Calculated properties

rhombohedral LaAlO3 (R-3c), vacancy of O next to a vacancy of O | HSE | association energy (> 0 is attractive) for p-type limit, EF = Ev: -0.19 eV | association energy (> 0 is attractive) for EF = Ev + Eg/2: -0.19 eV | association energy (> 0 is attractive) for n-type limit, EF = Ec: 0.30 eV